Simulation summary

NbRu3 (No. 194) / r²SCAN / D(E) averaged from about 0.2 eV below to about 0.2 eV above EF: 1.293 states/eV per atom
AsSb (No. 194) / r2SCAN+rVV10 / D(E) averaged from about 0.2 eV below to about 0.2 eV above EF: 0.438 states/eV per atom / mean Fermi velocity ⟨vF⟩: 9.709 10⁵ m/s / structural energy difference relative to the C2/m form: 150.8 meV atom⁻¹
Cu2HfP2 (No. 164), biaxial ε∥ = -1.5%, (0001) plane / optB88-vdW / D(E) averaged from about 0.2 eV below to about 0.2 eV above EF: 0.135 states/eV per atom / E_strained − E_unstrained: 5.713 meV atom⁻¹ / direction-averaged in-plane stress σip (positive for tension): -3.943 GPa
PdPt2NiGe2 (No. 156), under uniaxial strain of +1.5% in the [1-100] direction / r²SCAN / D(E) averaged from about 0.2 eV below to about 0.2 eV above EF: 0.369 states/eV per atom / E_strained − E_unstrained: 1.291 meV atom⁻¹ / uniaxial stress (tension positive): 1.910 GPa
W3Mo4 (No. 42), under an applied pressure of 4 GPa / GGA-PBEsol / D(E) averaged from about 0.2 eV below to about 0.2 eV above EF: 0.575 states/eV per atom
Zr2AlC MAX phase (No. 194) / HSE / D(E) averaged from about 0.2 eV below to about 0.2 eV above EF: 0.246 states/eV per atom / Hill-averaged shear modulus GH: 103.8 GPa / polycrystalline Young's modulus (Hill): 247.9 GPa / single-crystal elastic constant C11: 286.7 GPa / single-crystal elastic constant C12: 68.21 GPa / single-crystal elastic constant C13: 64.99 GPa
PtCu8 (No. 139) / r²SCAN / D(E) averaged from about 0.2 eV below to about 0.2 eV above EF: 0.282 states/eV per atom
CeInOSe2 (P4/nmm) / GGA-PBEsol / D(E) averaged from about 0.2 eV below to about 0.2 eV above EF: 1.703 states/eV per atom / spin polarization near EF: 80.02 % / largest atomic spin magnetic moment: 0.474 Bohr magnetons
rutile TaO2 (P42/mnm) / MS2 / D(E) averaged from about 0.2 eV below to about 0.2 eV above EF: 0.394 states/eV per atom
Mg4PdRh (No. 65) / r²SCAN / D(E) averaged from about 0.2 eV below to about 0.2 eV above EF: 0.368 states/eV per atom
TiMoSe4 (No. 35), in the WMoSe4 lattice / DFT-LDA / D(E) averaged from about 0.2 eV below to about 0.2 eV above EF: 0.625 states/eV per atom
LiLaPt2Al2 (No. 164) / r²SCAN / D(E) averaged from about 0.2 eV below to about 0.2 eV above EF: 0.609 states/eV per atom
ScHfAu4Si2 (Amm2), -2.4% biaxial strain in the (001) plane / r2SCAN-L / D(E) averaged from about 0.2 eV below to about 0.2 eV above EF: 0.263 states/eV per atom
Gd2CoAl4Ge2 (No. 139) / r²SCAN / D(E) averaged from about 0.2 eV below to about 0.2 eV above EF: 0.271 states/eV per atom / spin polarization near EF: -14.18 % / largest atomic spin magnetic moment: 6.851 Bohr magnetons
MnFe (Cmmm), -1.2% biaxial strain in the (010) plane / HSE12s (remark: doubtful: the run may have ended in a false, metastable or unconverged electronic or spin state) / D(E) averaged from about 0.2 eV below to about 0.2 eV above EF: 0.326 states/eV per atom / spin polarization near EF: -41.52 % / largest atomic spin magnetic moment: 3.653 Bohr magnetons
Ti4IrNi3 (No. 166), biaxial ε∥ = -0.8%, (0001) plane / GGA-PBEsol / D(E) averaged from about 0.2 eV below to about 0.2 eV above EF: 1.198 states/eV per atom / E_strained − E_unstrained: 1.375 meV atom⁻¹ / direction-averaged in-plane stress σip (positive for tension): -2.170 GPa
Sc5Co4Pb (No. 123) / vdW-DF-cx / D(E) averaged from about 0.2 eV below to about 0.2 eV above EF: 0.521 states/eV per atom / spin polarization near EF: 7.13 % / largest atomic spin magnetic moment: 0.351 Bohr magnetons
TaB (No. 63), +1% biaxial strain in (001), no Poisson relaxation / SOGGA / D(E) averaged from about 0.2 eV below to about 0.2 eV above EF: 0.213 states/eV per atom / mean Fermi velocity ⟨vF⟩: 6.644 10⁵ m/s / E_strained − E_unstrained: 4.893 meV atom⁻¹ / direction-averaged in-plane stress σip (positive for tension): 7.089 GPa
LaFeSi (No. 129), biaxial ε∥ = +3%, (100) plane / r²SCAN / D(E) averaged from about 0.2 eV below to about 0.2 eV above EF: 0.918 states/eV per atom / E_strained − E_unstrained: 12.36 meV atom⁻¹ / direction-averaged in-plane stress σip (positive for tension): 3.010 GPa
ScPt2Ga (Cmcm) / r²SCAN / D(E) averaged from about 0.2 eV below to about 0.2 eV above EF: 0.421 states/eV per atom
Pt7Cu (No. 225), under an applied pressure of 10 GPa / GGA-PBEsol / D(E) averaged from about 0.2 eV below to about 0.2 eV above EF: 1.105 states/eV per atom
Ta5Ru (No. 65), under +3% shear between [010] and [100] / HSE / D(E) averaged from about 0.2 eV below to about 0.2 eV above EF: 0.604 states/eV per atom / E_strained − E_unstrained: 2.842 meV atom⁻¹ / shear stress σs: 1.981 GPa
NbGe2 (I4/mmm) / r²SCAN / D(E) averaged from about 0.2 eV below to about 0.2 eV above EF: 0.293 states/eV per atom / mean Fermi velocity ⟨vF⟩: 7.377 10⁵ m/s
Sr2RhCdN (No. 123) / HSE / D(E) averaged from about 0.2 eV below to about 0.2 eV above EF: 0.255 states/eV per atom